First-principles data

We ran ωB97M-V/SMD//B3LYP-D4 on hydrolytic Si–N scission mediated by aqueous NH3 in a Si(NHSiH3)(OH)2-NHSiH3 cluster representing silicon nitride (plus 3 explicit H2O, etchant conc. 1 M, proceeding associatively) (remark: this method missed its lab check) and found that its electronic energy of the reactant complex relative to the isolated reactants is -47.8 kJ mol⁻¹, its relative electronic energy of TS1 (Si–O formation and H transfer, separated reactants set to zero) is -10.6 kJ mol⁻¹, its electronic energy of adduct IM1 with respect to the separated reactants is -33.2 kJ mol⁻¹, its relative electronic energy of TS2 (H transfer, separated reactants as zero) is -13.0 kJ mol⁻¹, its electronic energy change on forming the second intermediate (an adduct) from the isolated reactants is -47.5 kJ mol⁻¹ and its E_elec(TS3, Si–N cleavage) − ΣE_elec(isolated reactants) is -45.3 kJ mol⁻¹.
When In-N bond breaking by OH⁻(aq) in InN modeled as an In(NH2)2(NH3)-NHIn(NH2)2(NH3) cluster (extra explicit H2O: 3, etchant: 1 mol/L, reaction type: hydrolysis) is calculated with ωB97M-V/SMD//B3LYP-D4 (remark: this method missed its lab check; includes the metal's uptake of water; the metal may hold too few waters; forms with a further bridge, which can be much lower, were left out), the electronic energy of the reactant complex relative to the isolated reactants is -194.3 kJ mol⁻¹, the TS electronic energy relative to free reactants (In-N bond breaking) is -155.5 kJ mol⁻¹ and the ΔE_elec of the product complex vs. separated reactants is -179.1 kJ mol⁻¹.
When acidic Zr–O hydrolysis (cluster: Zr(OH)F2-OZr(OH)3, model for: ZrO2, etchant: aq. H3O⁺) (extra explicit H2O: 3, etchant: 1 mol/L, reaction type: hydrolysis) is calculated with ωB97M-V/SMD//B3LYP-D4 (remark: this method missed its lab check; includes the metal's uptake of water; the metal may hold too few waters; forms with a further bridge, which can be much lower, were left out), the electronic energy of the reactant complex relative to the isolated reactants is -194.9 kJ mol⁻¹, the TS electronic energy relative to free reactants (Zr-O bond breaking) is -132.9 kJ mol⁻¹ and the ΔE_elec of the product complex vs. separated reactants is -147.9 kJ mol⁻¹.
We ran ωB97M-V/SMD//B3LYP-D4 on the aqueous cleavage of the Si-Sb bond of SiH2(OH)-SbH2 (a cluster model of antimony-doped silicon) by HF with H3O⁺ (associative route in 1 M pre-associated etchant with 3 extra explicit solvent waters) (remark: this method missed its lab check) and found that its electronic energy of the reactant complex relative to the isolated reactants is -36.7 kJ mol⁻¹, its relative electronic energy of TS1 (Si–F formation and H transfer, separated reactants set to zero) is -5.4 kJ mol⁻¹, its electronic energy of the adduct intermediate relative to the separated reactants is -13.0 kJ mol⁻¹, its electronic energy of TS2 (Si-Sb bond cleavage and H transfer) relative to the separated reactants is 6.9 kJ mol⁻¹ and its ΔE_elec of the product complex vs. separated reactants is -124.8 kJ mol⁻¹.